Simulation summary

compound  space group  case  method  remark  result
A15 SnMo3  Pm-3n, #223  -2% (001) biaxial strain  r2SCAN+D3(BJ)  -  N(E) within ~0.2 eV of EF 0.547 states/eV per atom; strain energy Es 21.23 meV/atom; mean in-plane normal stress in the tension-positive convention -10.82 GPa
AlAg3La  Cm, #8  -  PBEsol  without LO-TO splitting  highest phonon wavenumber at q = 0 (without LO–TO splitting) 308 cm^-1
Be4CdS5  I-4m2  -  PET-OMAD-S (machine-learned potential)  -  E_form -0.97 eV per atom
TaLi3Se4  P-43m, #215  -  PET-OMat-S (machine-learned potential)  -  lowest zone-center optical phonon frequency (negative if imaginary) 53.58 cm^-1; κl,avg (300 K) 2.351 W/(m K); directionally averaged lattice thermal conductivity at 300 K without isotope scattering 2.386 W/(m K)
Ca2SrTeO6  R-3, #148  -  QSGW  -  calculated bandgap 7.07 eV
Zr2S3Se  Pm  -  vdW-DF3-opt1  -  calculated Eg^dir 0.750 eV
AlAu2Ca  P6_3/mmc, #194  -  PET-OMat-S (machine-learned potential)  -  lowest zone-center optical phonon frequency (negative if imaginary) 47.87 cm^-1
Ag5Y  F-43m, #216  -  HISS  -  calculated bandgap 0.00 eV
NaBrF2  P63/mmc  at 16 GPa  evGW0@PBEsol  -  calculated bandgap 4.20 eV
TiNb5  Cmmm  at 2.5 GPa  HSE03  -  calculated bandgap 0.00 eV
SnLi2Na2O4  C2/m, #12  -  PBEsol  -  bulk modulus B 70 GPa
NiRu2Ti  P4/mmm, #123  -  PBEsol  -  volume per atom 12.9 Å^3/atom
Rh4TiMg3  R-3m, #166  -  rMS-RPBEl  -  E_form -0.64 eV per atom
SiC  P3m1  +1.5% uniaxial strain along [11-20]  Vashishta (force field)  -  strain energy Es 2.295 meV/atom; stress along the uniaxial loading direction (positive for tension) 4.760 GPa
Al2TiSi2  P-3m1, #164  -  r2SCAN-L  -  calculated bandgap 0.00 eV
ordered HfPTe0.5Se0.5  Imm2, #44  -  r2SCAN  -  volume per atom 20.0 Å^3/atom